Simulation summary

1. bare bixbyite In2O3(111), reaction InCl3(PEt3)2* + 3 H* (on O) → In vacancy holding 3 H + InCl3(PEt3)2(g) at a top In atom (originally bonded to 5 O), 1.78 nm² cell: RPBE//r2SCAN+rVV10 (remark: not checked against measurements; a state may be metastable) ΔE_des of the etch product -0.34 eV
2. lone Mo adatom on the Sn-alloyed Ta(110) surface, with Sn in 25% of top-layer sites: transition-state theory on r2SCAN+rVV10 (remark: not checked against measurements; the added element's arrangement is assumed; the prefactor is assumed, and may be tenfold off) exchange frequency per pathway with a surface atom at 25 °C 3.3e-05 s⁻¹, exchange frequency per pathway with a surface atom at 100 °C 0.10 s⁻¹, exchange frequency per pathway with a surface atom at 250 °C 1000 s⁻¹, exchange frequency per pathway with a surface atom at 400 °C 170000 s⁻¹
3. clean Ru(0001) vs. SiOCH modelled as methylated a-SiO₂ with 2.8 Si-CH₃/nm² and 1.4 OH/nm², initial uptake of bis(ethylcyclopentadienyl)ruthenium after the inhibitor butylphosphonic acid (100 Pa; a full layer wherever it stays), precursor pressure at the surface 10 Pa: transition-state theory on r2SCAN+rVV10 (no better than guessing on published processes) (remark: this method missed its lab check on sticking probabilities; first steps on ideal surfaces, not a film's selectivity; one patch of a glass that a learned potential made; the slab may have a lower form; this approach missed its lab check on selectivity; uptake on Ru(0001) may be too low) log10 of the ratio of the uptake rate on Ru(0001) to that on SiOCH at 150 °C -66.1, log10 of the ratio of the uptake rate on Ru(0001) to that on SiOCH at 250 °C -53.6
4. the reaction CH2CC* → CHCC* + H* on Al/Rh-terminated RhAl(110): harmonic transition-state theory on rev-vdW-DF2 (remark: this method missed its lab check on barriers) log10 of the forward rate constant in s⁻¹ at 200 °C 2.5, log10 of the forward rate constant in s⁻¹ at 300 °C 4.3, log10 of the forward rate constant in s⁻¹ at 400 °C 5.6, base-10 logarithm of the per-site reverse rate constant in s⁻¹ at 300 °C and unit coverages 6.5
5. rearranged bare monoclinic HfO₂(001) after adsorption of 5.7 HCl/nm², 1.05 nm^2 surface supercell: r2SCAN+rVV10 (remark: a rebuilt layer, which a real surface needn't reach) broken backbonds per supercell 2
6. Cu (Fm-3m), Ru-S pair (Ru on Cu's site and S on Cu's site), 108-site supercell, 4.48 Å apart, on lattice sites 4.37 Å apart, sharing 2 host neighbours: PBEsol on rescaled r2SCAN geometries (remark: the same calculation in r2SCAN missed its lab check on indium's pairs in Cu and Ag) Eb (positive if bound) 0.064 eV
7. the aqueous equilibrium [Ta(O2)(OH)4(H2O)]⁻ + H2O2 ⇌ [Ta(O2)2(OH)2(H2O)]⁻ + 2 H2O, ligand, in any protonation state: peroxide: PBE0-D3(BJ)/SMD//B3LYP-D4 with no outer waters (remark: not checked against measurements, and ωB97M-V/SMD's mean absolute error on binding constants is 8.1 log units) log10(Keq) at T = 25 °C 6.7
8. rhombohedral ZnInGaO₄ (#160), sodium incorporated on the gallium sublattice: DD-RSH-CAM d_min(Na–O), q = 0 2.07 angstrom, Na off-site displacement, q = 0 0.42 angstrom, d_min(Na–O), q = -1 2.10 angstrom, Na off-site displacement, q = -1 0.08 angstrom, d_min(Na–O), q = -2 2.15 angstrom, Na off-site displacement, q = -2 0.04 angstrom
9. Ta2C (P-3m1), Ru on C's site: optB86b-vdW on r2SCAN geometries (remark: not checked against measurements) E_sol(Ru), μ_Ru = E_bulk(Ru), μC = E(diamond) 6.96 eV
10. GaP, hydrogen interstitial, q = +1, defect density 1×10²⁰ cm⁻³, without phonon-carrier scattering: r2SCAN + T-matrix and Boltzmann transport (remark: this method missed its lab check on dopants that give free carriers; the defect's scattering is probably a little low; rough, as an atom is too loosely held to be harmonic) avg. phonon-defect scattering rate (ΔIFC only, f = 0.5 THz) 0.049 ns⁻¹, avg. phonon-defect scattering rate (ΔIFC only, f = 1 THz) 1.1 ns⁻¹, avg. phonon-defect scattering rate (ΔIFC only, f = 1.5 THz) 13 ns⁻¹, avg. phonon-defect scattering rate (ΔIFC only, f = 2 THz) 130 ns⁻¹, avg. phonon-defect scattering rate (ΔIFC only, f = 3 THz) 47 ns⁻¹
11. gaseous Rh(allyl)3, name: tris(allyl)rhodium: binary-encounter-Bethe (BEB) theory on Hartree-Fock orbitals with an ωB97M-V threshold (remark: not checked against measurements; Hartree-Fock's electronic state may differ from DFT's) electron-impact total ionization cross section (TICS) at 50 eV 26.0 Å², electron-impact total ionization cross section (TICS) at 70 eV 27.6 Å², electron-impact total ionization cross section (TICS) at 100 eV 26.9 Å², electron-impact total ionization cross section (TICS) at 200 eV 21.5 Å², electron-impact total ionization cross section (TICS) at 500 eV 12.7 Å², electron-impact total ionization cross section (TICS) at 1000 eV 7.71 Å²
12. one Ne atom on free-standing monolayer h-BN with a four-atom hole (one N and its three neighbours) whose 6 rim atoms are replaced by O, translocation transition state: r2SCAN+rVV10 largest harmonic wavenumber from the guest-only partial Hessian (sheet frozen) 211 1/cm, harmonic frequency of the adsorbate's 2nd highest mode (frozen substrate) 198 1/cm
13. bare TiSi₂(001) in the C54 phase, reaction [C4H7O]* + Hf(NMe2)4 → NMe2* + [C4H7O]Hf(NMe2)3* (Hf(NMe2)4 = tetrakis(dimethylamido)hafnium) at a full inhibitor layer of butanal (bound by butanal → C4H7O* + H*; 3.8 per nm²), 1.57 nm² slab cell, gas phase at 10 Pa: transition-state theory on rev-vdW-DF2//r2SCAN+rVV10 (remark: not checked against measurements; from a constrained structure, not a true saddle; the slab has a lower form; with estimated vibrations) lg(k/s⁻¹) for the reaction starting from the adsorbed state, 250 °C -8.8
14. hydrogen-passivated silicon (001) 2×1 surface at +3.0% strain parallel to the surface, reaction H* + H* → H2(g) (recombinative desorption) at neighbouring atoms of two dimers in one row (Si-H and Si-H), periodic surface cell, 2.51 nm²: r2SCAN+rVV10 (remark: not checked against measurements) reaction energy ΔEr to the isolated products 2.26 eV, reaction energy to the adsorbed products, before desorption 2.22 eV, desorption energy of the gas-phase product 0.04 eV
15. the aqueous half-reaction [FeCl(H2O)5]²⁺ + e⁻ ⇌ [FeCl(H2O)5]⁺: ωB97M-V/SMD//B3LYP-D4 with no outer waters and a literature proton hydration energy (remark: this method missed its lab check; the method's mean absolute error on like measurements is 0.49 V) standard redox potential (vs. SHE) 1.57 V
16. intermediate of the gas-phase protolysis Ir(acac)(cod) + HI → Ir(cod)I + Hacac, singlet, whose only reacting bonds are the old Ir-O and the new Ir-I, off the path; Hacac: acetylacetone (enol), acac: acetylacetonate, cod: 1,5-cyclooctadiene: ωB97X-D3(BJ) r(Ir–O) of the scissile bond 2.06 angstrom, Ir–O Mayer BO (bond cleaved in the reaction) 0.79, r(H–I) of the scissile bond 2.86 angstrom, H–I Mayer BO (bond cleaved in the reaction) 0.04, r(Ir–I) for the bond made in the reaction 2.64 angstrom, Mayer bond order of the Ir–I bond formed in the reaction 0.81
17. In-Ga-Zn oxide (amorphous, 1:1:2 metal atomic ratio), O atom (neighbours Zn at 1.89 Å (which has 3 O), Zn at 1.95 Å (4 O), In at 2.14 Å (5 O); 3.33 Å from the defect) at an O vacancy (charge +1; the missing O was bonded to 1 In, 1 Ga and 2 Zn; nearest metals Zn at 1.8 Å, Zn at 2.1 Å, In at 2.1 Å, Ga at 2.4 Å and Zn at 3.5 Å): HSE06 on r2SCAN geometries (remark: a learned potential made the glass; it may ionize in a larger cell; this form is never the stable one in HSE06) s contribution to the local spin moment in the PAW sphere 0.005 electrons, p spin population ρp inside the atom's PAW sphere 0.047 electrons
18. gas-phase ion-pair formation e⁻ + SnMe3Br → SnMe2Br⁺ + CH3⁻ + e⁻: B2GP-PLYP-D3(BJ)//ωB97X-D3(BJ) (remark: not checked against measurements) thermochemical threshold at 0 K 9.78 eV
19. 4H-SiC (P63mc), B on Si's site, 4H polytype, charge 0, spin 1/2, on the hexagonal site of Si, about Cs symmetry, nucleus: Si with 4 C at 1.86 to 1.89 Å, 1.86 Å from the atom with the most spin: HSE06 (remark: the isotropic part lacks core polarization) isotropic part of the ²⁹Si hyperfine tensor 25.7 MHz, axial spin-dipolar term b of the ²⁹Si A-tensor (A∥ = a_iso + 2b) 0.59 MHz
20. ZnO, vacancy on the oxygen sublattice adjacent to a vacancy on the oxygen sublattice, net magnetization 0 μB (q = +2), 1 μB (q = +1): r²SCAN (remark: one charge is never the lowest (negative U); this method missed its lab check) (+/2+) thermodynamic transition level above the valence band edge 1.12 eV, (+/2+) thermodynamic transition level below the conduction band edge 0.14 eV
21. vacuum-separated ZrO₂ (101) slab containing 5 cation planes and constructed from the tetragonal structure (space group P42/nmc), indexing cell: 3.6 × 3.6 × 5.2 Å, supercell: 2×1, surfaces: bare: one-shot HSE06 on r2SCAN+rVV10 orbitals and geometries (remark: not checked against measurements) specific surface energy (mean of both faces) 1.2 J m⁻², energy above the bulk monoclinic (P21/c) polymorph 425.6 meV per cation, relative energy of the parent bulk polymorph, referenced to bulk monoclinic P21/c 96.6 meV per cation
22. p(2×1)-O/Mo(110) (0.5 ML, threefold hollow), C atom (bonded to 2 C and S) of intact adsorbed PhSH, areal coverage of 0.89 per square nanometer: RPBE ΔSCF on r2SCAN+rVV10 geometries (remark: not checked against measurements) core-level C 1s binding-energy shift (relative to C bonded to 2 C and S in gaseous PhSH, after adding the adsorbate-free surface's work function) -1.08 eV
23. O vacancy near the amorphous Al₂O₃/amorphous In₃GaZn₂O₈ interface, site in the amorphous Al₂O₃ film, 3.2 Å off interface 2, CN = 3 (Al): HSE06 (remark: one site in one model; this method missed its lab check) a_iso (27Al, atom with the most spin, q = +1) 759.1 MHz
24. butanal adsorbed on bare Ru(0001), molecularly adsorbed at 0.99 per nm²: r2SCAN+rVV10 (remark: this method missed its lab check) adsorption energy E_ads (negative = exothermic) -1.67 eV
25. In-Ga-Zn oxide (amorphous, 3:2:1 metal atomic ratio), In atom (neighbours O at 2.05, 2.07, 2.23 and 2.52 Å; nearest metal Ga at 2.96 Å; 2.4 Å from the defect) with the most spin in its sphere at an O vacancy holding one H (charge 0; as H on metal; the missing O was bonded to 2 In, 1 Ga and 1 Zn; nearest metals Ga at 1.9 Å, In at 2.4 Å, Zn at 2.5 Å, In at 2.6 Å and In at 3.6 Å): r²SCAN (remark: not checked against measurements; a learned potential made the glass; it may ionize in a larger cell; this method's Ga and In couplings were 30 to 70% too small in two measured radicals; the isotropic part lacks core polarization; this form is never the stable one in HSE06) isotropic hyperfine constant A_iso of ¹¹⁵In 5119 MHz, ¹¹⁵In HFCC (smallest-magnitude principal component) 5019 MHz, intermediate-magnitude principal value of the ¹¹⁵In hyperfine tensor 5022 MHz, strongest principal hyperfine coupling to the indium-115 nucleus 5315 MHz
26. Al(N(CH₃)₂)Cl₂ adspecies on the Al-terminated (110) surface of Al₃Ta: detailed balance with unit sticking on r2SCAN+rVV10//rev-vdW-DF2 (remark: the same calculation in rev-vdW-DF2 missed its lab check on binding energies) log10(k_des/s⁻¹) at 200 °C -11.8, log10(k_des/s⁻¹) at 300 °C -6.6, log10(k_des/s⁻¹) at 400 °C -3.0
27. N occupying the oxygen site in amorphous 3:1:2 In-Ga-Zn oxide, O site originally coordinated by Ga (1.80 Å) and two In (2.07 and 2.24 Å): HSE06 (remark: a learned potential made the glass; not checked against measurements, and a related check on crystals missed; the RPA puts such levels lower in energy; one site in one model) (−/+) thermodynamic transition level below the conduction band edge 0.31 eV
28. reaction of adsorbed Mo(NH₃)(OH) to form adsorbed Mo(H₂O)(NH₂) at the molybdenum/nitrogen-terminated (001) face of beta-phase Mo₂N: rev-vdW-DF2 (remark: this method missed its lab check; only an estimate, as no saddle converged; further bonds break past the saddle) Ea from the adsorbed reactant 1.17 eV
29. L12 Al₃Sc, chromium incorporated on the scandium sublattice: r²SCAN (remark: not checked against measurements) elastic dipole P, with Pij = P δij (positive for expansion of the host) -4.0 eV
30. a Si dangling bond (backed by three Si) near the interface of SiO2 on Si(001) (model 3), 0.8 Å into the Si from interface 2, total charge +1, reaction: Si-H + H in a bond of the channel → bare Si + H2: HSE06 + transition-state theory with a kT/h prefactor (remark: one path at one site in one model; the H2 is bound to the site; this method missed its lab check) zero-point-corrected log10 of the reverse reaction rate in s⁻¹ at 125 °C 8.7, zero-point-corrected log10 of the reverse reaction rate in s⁻¹ at 400 °C 10.7
31. amorphous ternary oxide containing gallium and zinc in a mole ratio of 2 to 1, Ga atom (neighbours O at 1.86, 1.86, 1.89 and 1.94 Å; nearest metal Ga at 3.09 Å; 4.28 Å from the defect) at an O vacancy (charge +1; the missing O was bonded to 2 Ga and 2 Zn; nearest metals Ga at 1.8 Å, Ga at 2.0 Å, Zn at 2.5 Å, Zn at 2.5 Å and Zn at 2.8 Å): r²SCAN (remark: not checked against measurements; a learned potential made the glass; this method's Ga and In couplings were 30 to 70% too small in two measured radicals; the isotropic part lacks core polarization; this form is never the stable one in HSE06) Ga-69 isotropic HFCC 429 MHz, principal hyperfine parameter Aii(⁶⁹Ga), smallest by absolute value 421 MHz, ⁶⁹Ga hyperfine principal value (intermediate in magnitude) 421 MHz, principal value of A(⁶⁹Ga) with the largest magnitude 445 MHz
32. amorphous In-Ga-Zn oxide (In:Ga:Zn = 2:1:1), O atom (bonded to 2 In and 1 Ga; 3.01 Å from the defect) at an O vacancy (charge 0; the missing O was bonded to 2 In and 2 Zn; nearest metals Zn at 1.6 Å, Zn at 1.9 Å, In at 2.1 Å, In at 2.5 Å and Ga at 3.4 Å): r²SCAN (remark: such values missed their lab check; a learned potential made the glass) C_Q (e²qQ/h) of ¹⁷O 4.65 MHz, quadrupolar asymmetry parameter ηQ 0.45